DFT results

At the HSE06 + SOC level, rhombohedral Bi2Ge2Te5 (space group R3m, #160) shows a undoped carriers of each sign (300 K) of 2.1e+19 per cm³, a undoped carriers of each sign (600 K) of 5.5e+19 per cm³ and a undoped carriers of each sign (900 K) of 1.1e+20 per cm³. According to r2SCAN meta-GGA, tetragonal Sr2YTaO6 (space group I4/m, #87) (remark: has imaginary modes) has a most imaginary phonon frequency of -93 cm-1 and a highest phonon frequency of 824 cm-1. At the r2SCAN meta-GGA level, orthorhombic ZnScInS4 (space group Imma, #74) shows a vibrational free energy (50 K) of 38 meV/atom, a vibrational free energy (100 K) of 35 meV/atom, a vibrational free energy (200 K) of 19 meV/atom, a vibrational free energy (298 K) of -7 meV/atom, a vibrational free energy (600 K) of -128 meV/atom and a vibrational free energy (1000 K) of -347 meV/atom. At the r2SCAN meta-GGA level, trigonal Ba3CaRu2O9 (space group P-3m1, #164) shows a mean linear thermal expansion (100 K) of 5.8 ppm/K, a mean linear thermal expansion (200 K) of 8.8 ppm/K, a mean linear thermal expansion (300 K) of 10.3 ppm/K, a mean linear thermal expansion (400 K) of 11.0 ppm/K, a mean linear thermal expansion (500 K) of 11.4 ppm/K and a mean linear thermal expansion (700 K) of 11.8 ppm/K.